Computed values

Task: estimate the CCSD(T)//ωB97X-D3(BJ) result for the AsHBr + H⁺ + 2e⁻ channel in the electron ionization of gas-phase AsH2Br (remark: not checked against measurements).
Answer: E_th (thermochemical, 0 K) 16.54 eV

Q: What does B2GP-PLYP-D3(BJ)//ωB97X-D3(BJ) give for the gas-phase dissociative electron attachment e⁻ + Co(CO)2(NO)(NCMe) → Co(CO)(NO)(NCMe)⁻ + CO (NCMe: acetonitrile) (remark: not checked against measurements)?
A: The E_th (thermochemical, 0 K) is 1.03 eV.

Task: estimate the CCSD(T)//ωB97X-D3(BJ) result for dissociative ionization of gas-phase CrBr3 by electron impact to give CrBr2⁺ + Br + 2e⁻ (remark: not checked against measurements; some of this molecule's thresholds have a large triples correction).
Answer: E_th (thermochemical, 0 K) 11.64 eV

Task: estimate the ωB97M-V//ωB97X-D3(BJ) result for the gas-phase ion-pair formation e⁻ + TiF2(OH) → TiF(OH)⁺ + F⁻ + e⁻ (remark: not checked against measurements).
Answer: E_th (thermochemical, 0 K) 10.24 eV